1. amorphous InGaZnO4, O atom (bonded to 1 In and 2 Ga; 3.95 Å from the defect) at an O vacancy (charge +2; the missing O was bonded to 2 In, 1 Ga and 1 Zn; nearest metals Ga at 2.2 Å, Zn at 2.4 Å, In at 2.4 Å, In at 3.0 Å and Zn at 3.4 Å): r2SCAN (remark: such values missed their lab check; a learned potential made the glass) quadrupole coupling C_Q of ¹⁷O 3.56 MHz, field-gradient asymmetry η 0.78
2. polar orthorhombic (Pca21) Hf0.5Zr0.5O2 with Ca on 6.25% of the cation sites and Nb on 12.5% of the cation sites, stress-free, one quasi-random Hf13Zr13Nb4Ca2O64 cell, lowest unconstrained path found for polarization reversal in 32 formula units: HSE06 on r²SCAN+rVV10 geometries (remark: not checked against measurements) switching barrier 31.1 meV per formula unit
3. zinc blende ZnO with Ca on 25% of the cation sites, stress-free, one quasi-random Zn36Ca12O48 cell: r²SCAN+rVV10 (remark: not checked against measurements) energy relative to the wurtzite phase 47.5 meV per formula unit
4. gaseous ZrCl2(OEt), name: dichloro(ethoxo)zirconium: ωB97M-V//ωB97X-D3(BJ) change in the cation's energy on relaxing from the neutral's geometry -0.26 eV, change in the anion's energy on relaxing from the neutral's geometry -0.08 eV
5. gaseous Sb(NiPr2)3: PBE0-D3(BJ) Sb-N distance (centre to ligand) 2.031 Å, intrinsic atomic orbital charge on the central Sb 1.06 e, Bader charge on the central Sb 1.61 e
6. dimerized Si(100) (2×1) with a monolayer of H, one on each dimer atom, C atom (in C3H7Cl2Si; bonded to 2 H, C and Si) of the adsorbed product of the step Si-H* + Si(nPr)Cl3 → Si-Si(nPr)Cl2* + HCl, adsorption density 0.85 nm⁻²: HSE06 ΔSCF on r²SCAN+rVV10 geometries (remark: its lab check passed, but had no case like this; the product may have lower forms) core-level C 1s binding energy (from the vacuum level of the adsorbate-free surface, calibrated to one measured line) 289.03 eV
7. reaction RuO(cod)* → RuO* + cod* on Ru(0001), cod: 1,5-cyclooctadiene: rev-vdW-DF2 (remark: the saddle has no imaginary mode on a rigid slab; DFT didn't follow the whole path) Ru-C distance in the transition state (breaking bond) 2.79 Å, net Bader charge on the adsorbate in the transition state -0.52 e, zero-point correction to the forward barrier -0.12 eV
8. AlH2(CH2CHCH2)* dissociation to AlH(CH2CHCH2)* + H* on the IrAl(110) surface exposing both Al and Ir: rev-vdW-DF2 (remark: this method missed its lab check) energy of the transition state relative to the gas-phase reactant -3.60 eV